ScYTm2O6 (space group P-1); DFT-PBE (remark: 4f moments left out); magnetic moment per atom 0.0 μ_B/atom
Fe2RbF6 (space group Pnma); DFT (r2SCAN); magnetic moment per atom 0.0 μ_B/atom
Co2BaKO5 (space group Cm); r2SCAN+U; magnetic moment per atom 0.0 μ_B/atom
NiPtRh2O6 (space group R3); r2SCAN+U (remark: the magnetic order is undecided); magnetic moment per atom 0.0 μ_B/atom
Na4Cu3MnO12 (space group P1); DFT (r2SCAN); magnetic moment per atom 0.1 μ_B/atom
RhLaAs (space group I41md); DFT (r2SCAN); magnetic moment per atom 0.0 μ_B/atom
CrWCl6 (space group P2/m); r2SCAN+U+rVV10; magnetic moment per atom 0.0 μ_B/atom
SnPtPa (space group P-62m); DFT (r2SCAN); magnetic moment per atom 0.4 μ_B/atom
vanadium diboride (space group I41/amd); DFT-PBE; magnetic moment per atom 0.0 μ_B/atom
PtPbF6 (space group R-3); DFT-PBE; magnetic moment per atom 0.0 μ_B/atom
Lu2WO6 (space group P-31c); DFT (r2SCAN); magnetic moment per atom 0.0 μ_B/atom
CdBa2TeO6 (space group R-3); DFT-PBE; magnetic moment per atom 0.0 μ_B/atom